Within HSE06 on r2SCAN geometries, an O atom (neighbours Ga at 1.85 Å (which has 4 O), Ga at 1.97 Å (5 O), Ga at 1.99 Å (5 O); 1.47 Å from the defect) at an O vacancy (charge +1; the missing O was bonded to 3 Ga; nearest metals Ga at 1.7 Å, Ga at 2.1 Å, Ga at 2.4 Å, Ga at 3.2 Å and Ga at 3.4 Å) in non-crystalline Ga<sub>2</sub>O<sub>3</sub> (remark: not checked against measurements; a learned potential made the glass; this form is never the stable one in HSE06) is found to have an isotropic component of the ¹⁷O hyperfine tensor of -107 MHz, a ¹⁷O hyperfine coupling A<sub>xx</sub> (smallest-magnitude principal value) of -95.0 MHz, an intermediate-magnitude principal value of the ¹⁷O hyperfine tensor of -95.0 MHz and a largest-magnitude principal value of the ¹⁷O hyperfine tensor of -133 MHz.

An O atom (neighbours Ga at 1.83 Å (which has 4 O), In at 2.10 Å (3 O), In at 2.32 Å (5 O); 3.21 Å from the defect) at an O vacancy (charge +1; the missing O was bonded to 2 In and 1 Ga; nearest metals In at 1.5 Å, Ga at 2.6 Å, In at 2.7 Å, Zn at 3.2 Å and In at 4.7 Å) in amorphous indium gallium zinc oxide with an atomic ratio of In:Ga:Zn = 4:1:1 was studied in HSE06 on r2SCAN geometries (remark: not checked against measurements; a learned potential made the glass; this form is never the stable one in HSE06), where its isotropic component of the ¹⁷O hyperfine tensor equals -41.7 MHz, its ¹⁷O hyperfine coupling A<sub>xx</sub> (smallest-magnitude principal value) equals -30.5 MHz, its intermediate-magnitude principal value of the ¹⁷O hyperfine tensor equals -30.6 MHz and its largest-magnitude principal value of the ¹⁷O hyperfine tensor equals -63.9 MHz.